Relaxed structures from a DFT study of Fe on Rh's site at the antiphase boundary on (110) in RhAl (Pm-3m)

They can include metastable forms and reference structures, such as a clean host or a free molecule. Learned potentials proposed many of the starting structures, and made any amorphous part.

A guest at one site (Al66FeRh65, net moment 0.3 μB), relaxed in r2SCAN:
132
Lattice="0 8.4251 0 -8.9361 0 0 -1.4894 0.828 23.3657" pbc="T T T"
Rh -8.928 1.666 0.905
Rh -5.955 1.666 0.913
Rh -2.981 1.666 0.904
Al -7.444 3.771 0.915
Al -4.465 3.77 0.915
Al -1.487 3.77 0.912
Rh -8.934 5.879 0.915
Rh -5.955 5.879 0.919
Rh -2.975 5.879 0.915
Al -7.444 7.986 0.915
Al -4.465 7.986 0.915
Al -1.487 7.987 0.912
Al -7.444 1.665 3.024
Al -4.466 1.665 3.024
Al -1.487 1.665 3.019
Rh -8.934 3.771 3.012
Rh -5.955 3.772 3.014
Rh -2.976 3.771 3.012
Al -7.445 5.877 3.028
Al -4.465 5.877 3.028
Al -1.487 5.877 3.027
Rh -8.934 7.985 3.012
Rh -5.955 7.984 3.014
Rh -2.976 7.985 3.012
Rh -8.935 1.663 5.109
Rh -5.956 1.663 5.109
Rh -2.977 1.663 5.109
Al -7.445 3.767 5.139
Al -4.466 3.767 5.139
Al -1.487 3.766 5.139
Rh -8.935 5.875 5.111
Rh -5.956 5.875 5.112
Rh -2.977 5.875 5.111
Al -7.445 7.98 5.139
Al -4.466 7.98 5.139
Al -1.487 7.98 5.139
Rh -8.934 3.756 7.198
Rh -5.955 3.756 7.198
Rh -2.977 3.756 7.198
Rh -8.934 7.969 7.198
Rh -5.955 7.969 7.198
Rh -2.977 7.969 7.198
Al -7.444 1.649 7.269
Al -4.465 1.649 7.269
Al -1.487 1.649 7.269
Al -7.444 5.862 7.27
Al -4.465 5.862 7.27
Al -1.487 5.862 7.27
Rh -8.932 1.575 9.304
Rh -5.953 1.575 9.304
Rh -2.975 1.575 9.304
Rh -8.932 5.787 9.303
Rh -5.953 5.788 9.303
Rh -2.975 5.788 9.304
Al -7.445 3.697 9.388
Al -4.466 3.697 9.389
Al -1.488 3.697 9.389
Al -7.445 7.91 9.388
Al -4.466 7.91 9.388
Al -1.487 7.91 9.388
Al -8.932 0.463 11.612
Al -5.953 0.463 11.611
Al -2.975 0.463 11.612
Al -8.932 4.674 11.611
Al -5.954 4.674 11.611
Al -2.975 4.674 11.612
Rh -7.445 2.584 11.696
Rh -4.465 2.585 11.697
Rh -1.488 2.585 11.697
Rh -7.445 6.797 11.693
Rh -4.466 6.797 11.694
Rh -1.488 6.797 11.694
Al -8.933 2.511 13.732
Al -5.955 2.511 13.732
Al -2.976 2.51 13.738
Al -8.933 6.723 13.728
Al -5.955 6.723 13.728
Al -2.976 6.723 13.729
Rh -7.443 4.616 13.797
Rh -4.464 4.615 13.8
Rh -1.486 4.615 13.801
Rh -7.443 8.828 13.798
Rh -4.464 8.829 13.8
Rh -1.486 8.829 13.8
Rh -7.442 2.498 15.885
Rh -4.47 2.497 15.894
Rh -1.479 2.497 15.895
Al -8.932 4.604 15.859
Al -5.954 4.604 15.859
Al -2.975 4.603 15.862
Rh -7.443 6.71 15.879
Rh -4.463 6.71 15.883
Rh -1.487 6.71 15.883
Al -8.932 8.819 15.859
Al -5.954 8.819 15.859
Al -2.975 8.821 15.862
Al -8.9 2.495 18.012
Al -5.986 2.495 18.012
Al -2.975 2.495 17.969
Rh -7.443 4.605 17.974
Rh -4.466 4.602 17.981
Rh -1.484 4.602 17.981
Al -8.931 6.708 17.968
Al -5.955 6.708 17.968
Al -2.975 6.708 17.97
Rh -7.443 8.809 17.974
Rh -4.466 8.812 17.981
Rh -1.484 8.812 17.981
Fe -7.443 2.494 20.077
Rh -4.46 2.494 20.077
Rh -1.491 2.494 20.077
Al -8.9 4.556 20.073
Al -5.987 4.556 20.073
Al -2.975 4.607 20.072
Rh -7.443 6.706 20.077
Rh -4.475 6.706 20.077
Rh -1.475 6.706 20.077
Al -2.975 8.806 20.073
Al -8.899 8.858 20.073
Al -5.987 8.858 20.073
Al -8.9 2.494 22.129
Al -5.987 2.494 22.13
Al -2.976 2.494 22.174
Rh -7.444 4.605 22.184
Rh -4.467 4.601 22.177
Rh -1.485 4.601 22.177
Al -8.933 6.707 22.174
Al -5.955 6.707 22.174
Al -2.976 6.707 22.171
Rh -7.444 8.808 22.184
Rh -4.467 8.812 22.177
Rh -1.485 8.812 22.177

A guest at one site (Al66FeRh65, net moment 2.6 μB), relaxed in r2SCAN:
132
Lattice="0 8.4251 0 -8.9361 0 0 -1.4894 0.828 23.3657" pbc="T T T"
Rh -8.933 1.669 0.92
Rh -5.955 1.669 0.92
Rh -2.976 1.669 0.92
Al -7.444 3.775 0.923
Al -4.466 3.775 0.922
Al -1.486 3.775 0.922
Rh -8.933 5.882 0.92
Rh -5.955 5.882 0.921
Rh -2.976 5.882 0.919
Al -7.444 7.988 0.924
Al -4.465 7.988 0.924
Al -1.487 7.988 0.924
Al -7.445 1.67 3.035
Al -4.466 1.67 3.035
Al -1.487 1.67 3.035
Rh -8.934 3.778 3.021
Rh -5.955 3.778 3.021
Rh -2.977 3.778 3.018
Al -7.445 5.884 3.035
Al -4.466 5.884 3.034
Al -1.488 5.884 3.034
Rh -8.934 7.99 3.022
Rh -5.955 7.99 3.022
Rh -2.976 7.99 3.021
Rh -8.935 1.671 5.121
Rh -5.956 1.671 5.12
Rh -2.977 1.67 5.118
Al -7.445 3.775 5.141
Al -4.461 3.776 5.137
Al -1.493 3.776 5.137
Rh -8.935 5.886 5.121
Rh -5.956 5.886 5.121
Rh -2.978 5.886 5.119
Al -7.445 7.992 5.148
Al -4.468 7.99 5.148
Al -1.487 7.99 5.148
Rh -8.944 3.763 7.194
Rh -5.948 3.763 7.193
Rh -2.978 3.765 7.202
Rh -8.935 7.991 7.218
Rh -5.957 7.991 7.218
Rh -2.977 7.983 7.209
Al -7.444 1.66 7.281
Al -4.466 1.662 7.282
Al -1.487 1.662 7.281
Al -7.445 5.881 7.267
Al -4.463 5.875 7.274
Al -1.49 5.875 7.273
Rh -2.975 1.588 9.314
Al -7.446 3.761 9.291
Rh -8.935 5.807 9.302
Rh -5.953 5.807 9.302
Rh -2.975 5.794 9.308
Rh -8.914 1.626 9.358
Rh -5.972 1.625 9.359
Al -4.462 3.715 9.394
Al -1.493 3.715 9.394
Al -7.446 7.933 9.401
Al -4.463 7.924 9.39
Al -1.492 7.924 9.39
Fe -7.444 2.48 11.544
Al -8.971 0.416 11.631
Al -5.913 0.416 11.632
Al -2.974 0.458 11.613
Al -2.974 4.65 11.611
Al -8.923 4.656 11.599
Al -5.961 4.656 11.599
Rh -4.502 2.575 11.699
Rh -1.45 2.575 11.701
Rh -7.444 6.786 11.692
Rh -4.461 6.778 11.692
Rh -1.491 6.778 11.692
Al -8.933 2.497 13.732
Al -5.951 2.497 13.732
Al -2.975 2.499 13.719
Al -8.931 6.71 13.722
Al -5.955 6.709 13.721
Al -2.975 6.708 13.726
Rh -7.442 4.573 13.754
Rh -4.466 4.6 13.789
Rh -1.481 4.6 13.789
Rh -7.442 8.847 13.767
Rh -4.459 8.818 13.799
Rh -1.488 8.818 13.799
Al -8.929 4.595 15.846
Al -5.956 4.595 15.846
Al -2.974 4.596 15.85
Rh -7.442 2.487 15.873
Rh -4.462 2.489 15.882
Rh -1.486 2.489 15.882
Rh -7.442 6.702 15.864
Rh -4.466 6.7 15.874
Rh -1.482 6.7 15.874
Al -8.931 8.809 15.85
Al -5.954 8.809 15.85
Al -2.974 8.809 15.858
Al -8.933 2.49 17.961
Al -5.953 2.49 17.961
Al -2.975 2.49 17.965
Rh -7.443 4.596 17.97
Rh -4.465 4.596 17.975
Rh -1.485 4.596 17.974
Al -8.932 6.702 17.96
Al -5.954 6.702 17.96
Al -2.975 6.701 17.961
Rh -7.443 8.808 17.974
Rh -4.465 8.806 17.976
Rh -1.485 8.806 17.976
Rh -7.443 2.492 20.076
Rh -4.465 2.491 20.076
Rh -1.486 2.491 20.076
Al -8.933 4.598 20.071
Al -5.954 4.598 20.071
Al -2.975 4.598 20.071
Rh -7.443 6.703 20.074
Rh -4.465 6.704 20.076
Rh -1.486 6.703 20.076
Al -8.932 8.81 20.073
Al -5.954 8.81 20.073
Al -2.975 8.81 20.073
Al -8.933 2.494 22.181
Al -5.955 2.494 22.181
Al -2.976 2.494 22.181
Rh -7.444 4.601 22.18
Rh -4.465 4.6 22.18
Rh -1.486 4.6 22.18
Al -8.933 6.707 22.18
Al -5.955 6.707 22.18
Al -2.976 6.707 22.18
Rh -7.444 8.813 22.181
Rh -4.465 8.813 22.181
Rh -1.486 8.813 22.181

A guest at one site (Al66FeRh65, net moment 0.4 μB), relaxed in r2SCAN:
132
Lattice="0 8.4251 0 -8.9361 0 0 -1.4894 0.828 23.3657" pbc="T T T"
Rh -8.934 1.667 0.917
Rh -5.955 1.667 0.917
Rh -2.976 1.667 0.917
Al -7.444 3.773 0.921
Al -4.465 3.773 0.921
Al -1.487 3.773 0.921
Rh -8.934 5.88 0.917
Rh -5.955 5.88 0.917
Rh -2.976 5.88 0.917
Al -7.444 7.985 0.92
Al -4.465 7.985 0.92
Al -1.487 7.985 0.92
Al -7.444 1.666 3.033
Al -4.466 1.666 3.034
Al -1.487 1.666 3.034
Rh -8.934 3.773 3.017
Rh -5.955 3.773 3.017
Rh -2.976 3.773 3.018
Al -7.444 5.879 3.033
Al -4.466 5.879 3.033
Al -1.487 5.879 3.033
Rh -8.934 7.986 3.018
Rh -5.955 7.986 3.018
Rh -2.976 7.986 3.018
Rh -8.934 1.665 5.116
Rh -5.956 1.665 5.116
Rh -2.977 1.664 5.117
Al -7.444 3.769 5.145
Al -4.466 3.769 5.145
Al -1.487 3.769 5.145
Rh -8.934 5.877 5.116
Rh -5.956 5.877 5.116
Rh -2.977 5.877 5.116
Al -7.444 7.982 5.146
Al -4.466 7.982 5.147
Al -1.487 7.982 5.147
Rh -8.934 3.758 7.202
Rh -5.955 3.758 7.202
Rh -2.976 3.758 7.203
Rh -8.934 7.972 7.203
Rh -5.956 7.971 7.204
Rh -2.977 7.971 7.206
Al -7.444 1.651 7.279
Al -4.467 1.65 7.278
Al -1.485 1.65 7.278
Al -7.444 5.864 7.275
Al -4.463 5.865 7.273
Al -1.488 5.865 7.273
Rh -8.93 1.576 9.314
Rh -5.955 1.575 9.315
Rh -2.975 1.576 9.309
Rh -8.939 5.791 9.305
Rh -5.946 5.79 9.305
Rh -2.975 5.789 9.309
Al -7.445 3.706 9.385
Al -4.466 3.697 9.394
Al -1.487 3.697 9.394
Al -7.445 7.911 9.395
Al -4.471 7.917 9.401
Al -1.482 7.917 9.401
Al -2.975 0.462 11.617
Al -8.937 4.672 11.614
Al -5.949 4.672 11.614
Al -2.975 4.675 11.618
Al -8.897 0.465 11.658
Al -5.989 0.465 11.658
Rh -7.445 2.59 11.687
Rh -4.469 2.581 11.695
Rh -1.485 2.582 11.695
Rh -7.445 6.786 11.686
Rh -4.474 6.798 11.694
Rh -1.48 6.798 11.694
Al -8.904 2.468 13.728
Al -5.984 2.468 13.728
Al -2.976 2.513 13.725
Al -2.976 6.714 13.725
Al -8.906 6.757 13.727
Al -5.982 6.758 13.727
Rh -7.443 4.614 13.792
Rh -4.474 4.613 13.794
Rh -1.476 4.613 13.794
Fe -7.443 8.822 13.789
Rh -4.461 8.824 13.793
Rh -1.489 8.824 13.793
Al -8.931 4.604 15.847
Al -5.955 4.604 15.847
Al -2.975 4.603 15.843
Al -8.901 8.816 15.805
Al -5.985 8.816 15.805
Al -2.975 8.815 15.847
Rh -7.443 2.499 15.882
Rh -4.465 2.494 15.877
Rh -1.484 2.493 15.877
Rh -7.443 6.705 15.879
Rh -4.465 6.708 15.877
Rh -1.484 6.708 15.877
Al -8.932 2.493 17.956
Al -5.954 2.493 17.956
Al -2.975 2.492 17.954
Rh -7.443 4.601 17.979
Rh -4.463 4.599 17.974
Rh -1.486 4.599 17.974
Al -8.932 6.708 17.955
Al -5.954 6.708 17.956
Al -2.975 6.708 17.954
Rh -7.443 8.812 17.972
Rh -4.469 8.812 17.967
Rh -1.481 8.812 17.967
Rh -7.443 2.493 20.075
Rh -4.464 2.492 20.073
Rh -1.486 2.493 20.073
Al -8.933 4.6 20.069
Al -5.954 4.6 20.069
Al -2.975 4.6 20.068
Rh -7.444 6.706 20.075
Rh -4.465 6.706 20.072
Rh -1.486 6.706 20.072
Al -8.933 8.812 20.065
Al -5.954 8.812 20.065
Al -2.975 8.812 20.06
Al -8.933 2.494 22.177
Al -5.954 2.494 22.177
Al -2.976 2.493 22.176
Rh -7.444 4.6 22.179
Rh -4.465 4.6 22.178
Rh -1.487 4.6 22.178
Al -8.933 6.707 22.177
Al -5.954 6.707 22.177
Al -2.976 6.707 22.176
Rh -7.444 8.813 22.177
Rh -4.465 8.813 22.176
Rh -1.487 8.813 22.176

A guest at one site (Al66FeRh65, net moment 0.2 μB), relaxed in r2SCAN:
132
Lattice="0 8.4251 0 -8.9361 0 0 -1.4894 0.828 23.3657" pbc="T T T"
Rh -8.934 1.666 0.913
Rh -5.955 1.667 0.913
Rh -2.976 1.666 0.914
Al -7.444 3.772 0.919
Al -4.465 3.772 0.919
Al -1.487 3.772 0.918
Rh -8.934 5.879 0.915
Rh -5.955 5.879 0.916
Rh -2.976 5.879 0.915
Al -7.444 7.985 0.918
Al -4.465 7.985 0.918
Al -1.487 7.985 0.918
Al -7.445 1.665 3.03
Al -4.466 1.665 3.03
Al -1.487 1.665 3.03
Rh -8.934 3.772 3.016
Rh -5.955 3.772 3.016
Rh -2.976 3.772 3.016
Al -7.444 5.877 3.031
Al -4.466 5.877 3.031
Al -1.487 5.877 3.031
Rh -8.934 7.985 3.015
Rh -5.955 7.985 3.016
Rh -2.976 7.985 3.016
Rh -8.935 1.663 5.114
Rh -5.956 1.663 5.114
Rh -2.977 1.663 5.115
Al -7.444 3.767 5.144
Al -4.466 3.767 5.144
Al -1.487 3.767 5.144
Rh -8.934 5.876 5.114
Rh -5.956 5.876 5.114
Rh -2.977 5.876 5.115
Al -7.445 7.98 5.143
Al -4.466 7.98 5.144
Al -1.487 7.98 5.144
Rh -8.934 3.757 7.201
Rh -5.955 3.757 7.201
Rh -2.977 3.756 7.203
Rh -8.934 7.97 7.201
Rh -5.955 7.97 7.201
Rh -2.977 7.97 7.203
Al -7.444 1.65 7.273
Al -4.465 1.65 7.275
Al -1.487 1.65 7.275
Al -7.444 5.862 7.274
Al -4.465 5.862 7.273
Al -1.487 5.862 7.273
Rh -8.932 1.576 9.306
Rh -5.953 1.576 9.307
Rh -2.975 1.577 9.311
Rh -8.934 5.787 9.306
Rh -5.952 5.787 9.306
Rh -2.975 5.785 9.308
Al -7.444 3.698 9.395
Al -4.467 3.696 9.398
Al -1.486 3.696 9.398
Al -7.445 7.911 9.391
Al -4.466 7.911 9.393
Al -1.488 7.911 9.393
Al -8.931 0.463 11.615
Al -5.955 0.463 11.615
Al -2.975 0.467 11.62
Al -8.931 4.675 11.616
Al -5.955 4.674 11.616
Al -2.975 4.67 11.62
Rh -7.445 2.584 11.698
Rh -4.476 2.583 11.709
Rh -1.477 2.583 11.709
Rh -7.445 6.795 11.69
Rh -4.465 6.797 11.694
Rh -1.489 6.797 11.694
Al -2.976 2.51 13.732
Al -8.932 6.722 13.729
Al -5.955 6.722 13.729
Al -2.976 6.722 13.733
Al -8.901 2.51 13.775
Al -5.986 2.51 13.775
Rh -7.443 4.62 13.791
Rh -4.466 4.617 13.798
Rh -1.484 4.617 13.798
Rh -7.443 8.824 13.791
Rh -4.467 8.826 13.798
Rh -1.483 8.826 13.798
Fe -7.443 2.496 15.88
Rh -4.46 2.496 15.879
Rh -1.489 2.497 15.879
Al -8.899 4.561 15.852
Al -5.987 4.561 15.852
Al -2.975 4.612 15.852
Rh -7.442 6.71 15.878
Rh -4.475 6.71 15.88
Rh -1.474 6.709 15.88
Al -2.975 8.811 15.852
Al -8.9 8.862 15.852
Al -5.986 8.862 15.852
Al -8.899 2.495 17.912
Al -5.987 2.495 17.912
Al -2.975 2.495 17.955
Rh -7.443 4.604 17.981
Rh -4.466 4.6 17.974
Rh -1.484 4.6 17.974
Al -8.932 6.708 17.955
Al -5.955 6.708 17.955
Al -2.975 6.708 17.952
Rh -7.443 8.81 17.98
Rh -4.466 8.812 17.975
Rh -1.484 8.813 17.975
Rh -7.444 2.494 20.073
Rh -4.47 2.494 20.064
Rh -1.481 2.494 20.064
Al -8.933 4.599 20.066
Al -5.954 4.599 20.065
Al -2.975 4.598 20.063
Rh -7.443 6.707 20.077
Rh -4.464 6.706 20.074
Rh -1.487 6.706 20.074
Al -8.933 8.814 20.065
Al -5.954 8.814 20.065
Al -2.975 8.815 20.063
Al -8.933 2.494 22.172
Al -5.955 2.494 22.172
Al -2.976 2.494 22.166
Rh -7.444 4.601 22.178
Rh -4.465 4.6 22.175
Rh -1.487 4.6 22.176
Al -8.933 6.707 22.176
Al -5.954 6.707 22.176
Al -2.976 6.706 22.175
Rh -7.444 8.812 22.178
Rh -4.465 8.813 22.175
Rh -1.487 8.813 22.175

A guest at one site (Al66FeRh65, net moment 0.3 μB), relaxed in r2SCAN:
132
Lattice="0 8.4251 0 -8.9361 0 0 -1.4894 0.828 23.3657" pbc="T T T"
Rh -8.932 1.667 0.915
Rh -5.955 1.671 0.922
Rh -2.978 1.667 0.915
Al -7.443 3.772 0.916
Al -4.466 3.772 0.916
Al -1.486 3.772 0.914
Rh -8.932 5.878 0.915
Rh -5.955 5.874 0.922
Rh -2.978 5.878 0.915
Al -7.411 7.985 0.872
Al -4.498 7.985 0.872
Al -1.487 7.985 0.916
Al -7.444 1.663 3.026
Al -4.466 1.663 3.026
Al -1.487 1.662 3.022
Rh -8.935 3.772 3.014
Rh -5.955 3.772 3.019
Rh -2.975 3.772 3.014
Al -7.444 5.879 3.026
Al -4.466 5.879 3.026
Al -1.487 5.88 3.022
Rh -8.928 7.984 3.004
Rh -5.955 7.984 3.013
Rh -2.982 7.984 3.004
Rh -8.935 1.662 5.109
Rh -5.956 1.663 5.112
Rh -2.977 1.662 5.109
Al -7.445 3.767 5.139
Al -4.466 3.767 5.139
Al -1.487 3.767 5.138
Rh -8.935 5.876 5.109
Rh -5.956 5.875 5.112
Rh -2.976 5.876 5.109
Al -7.445 7.98 5.135
Al -4.466 7.98 5.135
Al -1.487 7.98 5.129
Rh -8.934 3.756 7.197
Rh -5.955 3.756 7.198
Rh -2.976 3.756 7.196
Rh -8.935 7.969 7.194
Rh -5.955 7.969 7.195
Rh -2.976 7.969 7.194
Al -7.444 1.649 7.268
Al -4.465 1.649 7.268
Al -1.486 1.649 7.267
Al -7.444 5.862 7.268
Al -4.465 5.862 7.268
Al -1.486 5.863 7.267
Rh -8.932 1.575 9.302
Rh -5.953 1.575 9.302
Rh -2.974 1.575 9.301
Rh -8.932 5.788 9.301
Rh -5.953 5.788 9.302
Rh -2.974 5.788 9.301
Al -7.445 3.697 9.386
Al -4.466 3.697 9.386
Al -1.487 3.697 9.386
Al -7.445 7.91 9.385
Al -4.466 7.91 9.385
Al -1.487 7.91 9.385
Al -8.932 0.462 11.61
Al -5.953 0.462 11.61
Al -2.975 0.462 11.609
Al -8.932 4.675 11.609
Al -5.954 4.675 11.609
Al -2.975 4.675 11.609
Rh -7.445 2.584 11.693
Rh -4.466 2.584 11.693
Rh -1.488 2.584 11.693
Rh -7.445 6.797 11.693
Rh -4.466 6.797 11.693
Rh -1.488 6.797 11.693
Al -8.933 2.51 13.727
Al -5.954 2.51 13.727
Al -2.976 2.51 13.728
Al -8.933 6.724 13.727
Al -5.954 6.724 13.727
Al -2.976 6.724 13.728
Rh -7.443 4.616 13.797
Rh -4.464 4.616 13.798
Rh -1.486 4.616 13.798
Rh -7.443 8.828 13.8
Rh -4.463 8.828 13.8
Rh -1.486 8.828 13.8
Rh -7.443 2.497 15.883
Rh -4.463 2.496 15.885
Rh -1.486 2.497 15.886
Al -8.933 4.605 15.856
Al -5.953 4.605 15.856
Al -2.975 4.605 15.857
Rh -7.443 6.709 15.883
Rh -4.463 6.71 15.886
Rh -1.486 6.71 15.886
Al -8.932 8.818 15.86
Al -5.954 8.818 15.86
Al -2.975 8.818 15.866
Al -8.932 2.494 17.969
Al -5.954 2.494 17.969
Al -2.975 2.493 17.972
Rh -7.443 4.6 17.975
Rh -4.463 4.6 17.98
Rh -1.487 4.6 17.98
Al -8.932 6.709 17.969
Al -5.954 6.709 17.969
Al -2.975 6.71 17.972
Rh -7.443 8.813 17.982
Rh -4.47 8.813 17.991
Rh -1.48 8.813 17.991
Rh -7.443 2.499 20.072
Rh -4.467 2.495 20.08
Rh -1.484 2.495 20.08
Al -8.932 4.6 20.078
Al -5.955 4.6 20.078
Al -2.976 4.6 20.081
Rh -7.443 6.701 20.072
Rh -4.467 6.705 20.08
Rh -1.484 6.705 20.08
Al -8.9 8.813 20.123
Al -5.987 8.813 20.123
Al -2.975 8.813 20.079
Al -8.9 2.45 22.18
Al -5.988 2.45 22.18
Al -2.976 2.501 22.18
Rh -7.444 4.6 22.18
Rh -4.476 4.6 22.18
Rh -1.476 4.6 22.18
Al -2.976 6.7 22.18
Al -8.9 6.751 22.18
Al -5.988 6.751 22.18
Fe -7.444 8.813 22.18
Rh -4.46 8.813 22.18
Rh -1.492 8.813 22.18
